Q: What does HSE06-D3//r2SCAN+rVV10 give for XeF2 adsorbed on amorphous HfO2 with 6.7 OH per nm² (coverage 0.84 per nm², intact) (remark: not checked against measurements; one small patch, and a learned potential made the glass; at best metastable, as a reacted form is lower in r2SCAN+rVV10)?
A: The adsorption energy (negative if bound) is -0.65 eV.

Q: What does ωB97M-V//ωB97X-D3(BJ) give for the gas-phase dissociative ionization e⁻ + RhF(OH) → Rh(OH) + F⁺ + 2 e⁻ (remark: not checked against measurements)?
A: The thermochemical threshold energy at 0 K is 21.74 eV.

Q: What does hybrid DFT (HSE06) give for the N_O defect in amorphous InGaZnO₄ (fourfold-coordinated O site, originally 1.86 Å from Ga, 2.17 Å from In, 2.18 and 2.19 Å from two Zn, Fermi level at the bottom of the conduction band, ½N₂ and ½O₂ as references) (remark: a learned potential made the glass; not checked against measurements, and a related check on crystals missed; one site in one model)?
A: The formation energy (charge +1) is 4.85 eV and the formation energy (charge -1) is 3.77 eV.

Task: estimate the PBE0-D3(BJ)//ωB97X-D3(BJ) result for the gas-phase dissociative electron attachment e⁻ + IrO2 → IrO⁻ + O (remark: not checked against measurements).
Answer: thermochemical threshold energy at 0 K 3.31 eV

Q: What does hybrid DFT (HSE06) give for a chlorine-on-nitrogen substitution (Cl_N) in wurtzite aluminum nitride (space group P6₃mc, no. 186) (ground-state configuration in each charge state) (remark: not checked against measurements)?
A: The transition level above valence band (+1/0) is 5.09 eV, the pressure coefficient of the transition level's height above the valence band (+1/0) is -8 meV/GPa and the pressure coefficient of the transition level's depth below the conduction band (+1/0) is 51 meV/GPa.

Q: What does HSE06-D3(BJ)//r2SCAN+rVV10 give for the reaction Cu* + 2 Cl* + 2 HI(g) → Cu vacancy + CuI2(g) + 2 HCl(g) at a top Cu atom (originally bonded to 4 Cl) on CuCl₂(001) surface (1.67 nm^2 surface supercell) (remark: r2SCAN+rVV10 missed its lab check on which materials etch; a lower magnetic state may exist; its electronic state is in doubt)?
A: The overall reaction energy per atom removed is 2.86 eV.

Task: estimate the optB88-vdW//rev-vdW-DF2 result for the elementary step Mo(C₂H₅)Cl₃* + * → Mo(C₂H₄)Cl₃* + H* on Mo(110) (remark: the same calculation in rev-vdW-DF2 missed its lab check; a bond is so stretched that an adsorbate may be little more than its pieces).
Answer: activation barrier from the adsorbed reactant 0.68 eV

Q: What does r2SCAN-D4//PBE0-D3(BJ) give for the gas-phase reaction Ba(NEtMe)2 → BaH(NEtMe) + MeN=CHMe (remark: not checked against measurements)?
A: The reaction enthalpy at 298 K is 155.8 kJ/mol.

Q: What does r2SCAN+rVV10 give for the etch step (*Si)2Si(OH)2 + H2O(g) → (*Si)Si(OH)3 + *SiH (H2O breaking the Si-Si back bond; once the site has reacted with 1 H2O) on H-terminated Si(111) (one H per surface Si atom) (supercell cross-section 1.15 nm²)?
A: The change in the cell's outward dipole (at the transition state, from the surface before the step) is -0.10 e Å, the Hirshfeld charge of the reacting O atom (at the transition state) is -0.12 e, the Hirshfeld charge of the reacting H atom (at the transition state) is 0.09 e and the change in the cell's outward dipole (with the products adsorbed, from the surface before the step) is -0.05 e Å.

Task: estimate the DFT (r2SCAN) result for an O atom (bonded to 3 In and 1 Ga; 3.95 Å from the defect) at an O vacancy holding one H (charge -1; as H on metal; the missing O was bonded to 2 In and 2 Zn; nearest metals In at 1.3 Å, In at 1.7 Å, In at 2.8 Å, Zn at 3.8 Å and Ga at 3.8 Å) in amorphous In-Ga-Zn oxide (In:Ga:Zn = 3:1:2) (remark: such values missed their lab check; a learned potential made the glass; metals trap two of the electrons, and in HSE06 such forms are almost never as stable as charge +1).
Answer: quadrupole coupling C_Q of ¹⁷O -2.02 MHz and field-gradient asymmetry η 0.84

Task: estimate the HISS result for an interstitial rhodium atom (Rhᵢ) in wurtzite gallium nitride (space group P6₃mc, no. 186) (total magnetic moment 1 μB for q = 0 and 0 μB for q = -1, metastable configuration at q = 0) (remark: such barriers missed their lab check, and real ones can be far lower).
Answer: classical capture barrier from the configuration-coordinate curves (electron capture at charge 0) 0.01 eV, Marcus capture barrier (electron capture at charge 0) 0.02 eV and Marcus capture barrier (hole capture at charge -1) 1.69 eV

Q: What does LAK ΔSCF on r2SCAN geometries give for a Ga atom (neighbours O at 1.79, 1.81, 1.87 and 1.88 Å; nearest metal Ga at 2.94 Å; 2.78 Å from the defect) at interstitial H (charge +1; as a hydroxyl; nearest metals Zn at 2.5 Å, Zn at 2.5 Å, In at 2.5 Å, Ga at 2.8 Å and Ga at 2.8 Å) in amorphous InGaZnO_x (In/Ga/Zn molar ratio 4/2/3) (remark: not checked against measurements; a learned potential made the glass; without the cell's charged background, about 0.2 eV higher per unit of positive charge)?
A: The core-level Ga 2p binding-energy shift (relative to its element's mean in the defect-free film) is 0.06 eV.

Q: What does LC-ωPBE + transition-state theory with a kT/h prefactor give for an interfacial Si dangling bond with two Si and one O neighbours at SiO₂ on Si₀.₇₅Ge₀.₂₅(001) coherently strained to Si (0.7 Å into the Si0.75Ge0.25 from interface 2, total charge 0, reaction: Si• + H2 → Si-H + H) (remark: one path at one site in one model; the released atom ends up bonded, not free; the same calculation in HSE06 missed its lab check)?
A: The log10 of the zero-point-corrected forward rate per second (at 125 °C) is 4.9, the log10 of the zero-point-corrected forward rate per second (at 400 °C) is 8.4, the log10 of the zero-point-corrected reverse rate per second (at 125 °C) is 5.6 and the log10 of the zero-point-corrected reverse rate per second (at 400 °C) is 8.8.

Task: estimate the DFT (r2SCAN) result for interstitial Ir in a-SiCN:H with 39 at.% H (charge state +2, ground-state site in each structural model, averaged over models) (remark: the glass is a bond-switching model).
Answer: Bader charge of Ir -0.12 e and net spin moment 1 μB

Q: What does LDA on rescaled PBEsol geometries give for the B step (close-packed, with a triangular microfacet) on the (111) surface of Cu (space group Fm-3m) (unreconstructed, one layer high, from the vicinal (221) surface with terraces 7.3 Å wide) (remark: such dipoles came out smaller than the few measured ones)?
A: The step dipole moment per period (positive if it lowers the work function) is 0.140 D.

Task: estimate the ωB97M-V/C-PCM//B3LYP-D4 result for the aqueous oxidation of the Ge-H bond of Ge(GeH3)2F-H (a cluster model of germanium) by H2O2 (3 further explicit waters, etchant at 1 mol/L, multistep oxidation) (remark: this method missed its lab check; probably too high, as this functional overestimates saddles with a long O-O bond).
Answer: Gibbs energy of the second transition state relative to the separated reactants (H-O forms, Ge-H breaks and O-O breaks, 25 °C) 153.2 kJ/mol

Task: estimate the r2SCAN+rVV10 result for an unsupported (011) nanosheet comprising 7 cationic layers of antipolar Pbca-ZrO₂ (indexed with a = 10.1 Å, b = 5.3 Å, c = 5.1 Å, no adsorbates) (remark: not checked against measurements; the k-mesh can miss a band edge).
Answer: ionisation energy (mean of both faces) 6.67 eV, electron affinity (mean of both faces) 2.50 eV and calculated band gap (counting any surface states) 4.17 eV

Q: What does DFT (r2SCAN) give for interstitial Co in anatase TiO2 (space group I41/amd) (remark: a lower state may be missing)?
A: The unpaired electrons (charge +3) is 2, the unpaired electrons (charge +2) is 3, the unpaired electrons (charge +1) is 2, the local moment on the Co atom (charge +3, in its PAW sphere) is 1.69 μB, the local moment on the Co atom (charge +2, in its PAW sphere) is 2.56 μB and the local moment on the Co atom (charge +1, in its PAW sphere) is 2.09 μB.

Task: estimate the r2SCAN on r2SCAN+rVV10 geometries result for a surface Ge atom (bonded to H and 3 Ge; level with the surface's top heavy atom; one of 9 alike) of H-terminated Ge(111) (one H per top-layer Ge atom).
Answer: Bader charge of Ge (ground state) 0.29 e and Bader charge of Ge (with the core hole, counting its charge) 0.00 e

Q: What does r2SCAN+rVV10 give for a short-circuited Cr(001)/BaTiO₃(001)/Cr(001) capacitor with a tetragonal P4mm film (16 cation planes thick, ending in TiO2 below and BaO above, bcc Cr strained to fit the film, single domain, polarized away from the top interface, at the interface that the polarization points toward) (remark: not checked against measurements; an interface reacted)?
A: The distance from the film's outermost cations to the electrode's first plane is 1.80 Å, the buckling of the electrode's first plane is 0.00 Å, the Bader charge of the nearer half of the electrode is 2.90 e/nm², the mean Bader charge of the film's outermost O is -1.27 e and the greatest height of the film's O beyond its outermost cations is -0.08 Å.

Q: What does ωB97M-V//ωB97X-D3(BJ) give for gaseous Ir(iPr-amd)(CO) (name: carbonyl(N,N'-diisopropylacetamidinato)iridium)?
A: The change in the cation's energy on relaxing from the neutral's geometry is -0.31 eV and the change in the anion's energy on relaxing from the neutral's geometry is -0.39 eV.

Q: What does scalar-relativistic r2SCAN give for a two-atom system of uncharged H and Mg in free space (energetically most favorable electronic state identified)?
A: The highest occupied orbital energy (0.25 Å apart) is -3.57 eV, the highest occupied orbital energy (0.3 Å apart) is -3.52 eV, the highest occupied orbital energy (0.35 Å apart) is -3.49 eV, the highest occupied orbital energy (0.4 Å apart) is -3.47 eV, the highest occupied orbital energy (0.45 Å apart) is -3.46 eV and the highest occupied orbital energy (0.5 Å apart) is -3.46 eV.

Q: What does transition-state theory on RPBE with r2SCAN+rVV10's prefactor give for a single Ir adatom at an A step (with a square microfacet), with Ti in every second site of its edge, of Ir(111) (remark: the same calculation in r2SCAN+rVV10 missed its lab check on barriers; the added element's arrangement is assumed)?
A: The rate per path of hopping along the step's foot (25 °C) is 4.9e-10 s⁻¹, the rate per path of hopping along the step's foot (100 °C) is 1.3e-05 s⁻¹, the rate per path of hopping along the step's foot (250 °C) is 1.4 s⁻¹ and the rate per path of hopping along the step's foot (400 °C) is 880 s⁻¹.

Task: estimate the transition-state theory on ωB97M-V//r2SCAN+rVV10 result for the reaction O-GaEt2* + H2O → O-GaEt(OH)* + C2H6 (co-reactant's ligand exchange; following O-H* + GaEt3 → O-GaEt2* + C2H6; the grafted Ga is bonded to one O and one OH of the surface) on α-cristobalite SiO₂(101) surface with a single-silanol density of 4.9 nm⁻² (periodic surface cell, 1.63 nm²) (remark: r2SCAN+rVV10 missed its lab check on barriers).
Answer: log10 of the rate constant of crossing the barrier in s⁻¹ (from the adsorbed state, 300 °C) 0.8 and log10 of the rate constant of crossing the barrier in s⁻¹ (from the adsorbed state, 400 °C) 2.4

Q: What does LAK on r2SCAN geometries give for an O atom (bonded to 2 Ga and 1 Zn; 3.11 Å from the defect) at an O vacancy (charge 0; the missing O was bonded to 2 Ga and 1 Zn; nearest metals Ga at 1.5 Å, Ga at 1.8 Å, Ga at 3.2 Å, Zn at 3.3 Å and Zn at 3.4 Å) in amorphous InGaZnO_x (In/Ga/Zn molar ratio 1/1/2) (remark: such values missed their lab check; a learned potential made the glass; includes a lasting rearrangement of the glass)?
A: The quadrupole coupling C_Q of ¹⁷O is 4.12 MHz.

Task: estimate the DLPNO-CCSD(T)/CBS//B3LYP-D4 plus ωB97M-V/SMD solvation result for the bond-cleaving attack of HF, accompanied by HCl, on the Si–N bond of the Si3N4 cluster model Si(OH)₃-NH₂ in water (associative reaction path, 1 M etchant as a preformed complex, 3 added explicit waters) (remark: this method missed its lab check).
Answer: Gibbs energy of the reactant complex relative to the separated reactants (25 °C) -32.8 kJ/mol, Gibbs energy of the first transition state relative to the separated reactants (Si-F forms and H transfer, 25 °C) -13.2 kJ/mol, Gibbs energy of the intermediate relative to the separated reactants (adduct, 25 °C) -58.7 kJ/mol, Gibbs energy of the second transition state relative to the separated reactants (Si-N breaks, 25 °C) -45.1 kJ/mol and Gibbs energy of the product complex relative to the separated reactants (25 °C) -125.8 kJ/mol

Q: What does r2SCAN+rVV10 give for tetragonal (P42/nmc) HfO2 with Dy on 6.25% of the cation sites and compensating vacancies on 1.56% of the O sites (stress-free, one quasi-random Hf30Dy2O63 cell) (remark: this method missed its lab check; linear only in small fields)?
A: The mean static permittivity (at fixed strain) is 60.0, the lowest principal static permittivity (at fixed strain) is 20.1, the middle principal static permittivity (at fixed strain) is 72.8 and the highest principal static permittivity (at fixed strain) is 86.9.

Task: estimate the rev-vdW-DF2 result for CH₂C(CH)N(ads) → CHC(CH)N(ads) + H(ads) on Si-terminated CoSi₂(111) (remark: this method missed its lab check).
Answer: activation barrier from the adsorbed reactant 1.05 eV

Q: What does r2SCAN+rVV10 give for an m-Hf₀.₅Zr₀.₅O₂ (110) slab in vacuum (P21/c, 8 cation layers) (alternating Hf/Zr layers, coverage of 1 H₂O per 38 Å² surface cell on each side) (remark: not checked against measurements; sensitive to the arrangement of H)?
A: The mean cation Bader charge in cation layer 7 (counted from the face with the higher vacuum level) is 2.66 e and the mean cation Bader charge in cation layer 8 (counted from the face with the higher vacuum level) is 2.62 e.

Q: What does HISS give for nitrogen substituting for oxygen in amorphous indium zinc oxide with In:Zn = 5:1 (on a threefold-coordinated O site with Zn (1.86, 1.98 Å) and In (2.04 Å) neighbors in the pristine host) (remark: a learned potential made the glass; not checked against measurements, and a related check on crystals missed; one site in one model)?
A: The reaction energy of filling the O vacancy (negative if favourable) (from ½N2, charge 0 when empty and -1 when filled, Fermi level at the conduction band minimum) is 2.28 eV and the reaction energy of filling the O vacancy (negative if favourable) (from ½N2, charge +2 when empty and -1 when filled, Fermi level at the conduction band minimum) is 1.08 eV.

Task: estimate the ωB97M-V/SMD//B3LYP-D4 with no outer waters result for aqueous [Bi(NH3)5(H2O)2]³⁺ (distorted pentagonal bipyramidal, singlet).
Answer: HOMO energy -10.170 eV, LUMO energy (may be a diffuse state) 0.432 eV, continuum solvation energy -1734.4 kJ/mol and dipole moment (about the center of mass) 8.57 D

Q: What does B3LYP-D4/C-PCM give for the aqueous Si(OSiH₃)₂(OH)-OSiH₃ + H₂F₃⁻ reaction (Si–O cleavage, SiO₂ cluster model) (associative attack at 1 molar etchant, with 3 more water molecules included explicitly) (remark: this method missed its lab check)?
A: The Gibbs energy rise at 25 °C (between the two points that set ωB97M-V's barrier) is 63.5 kJ/mol.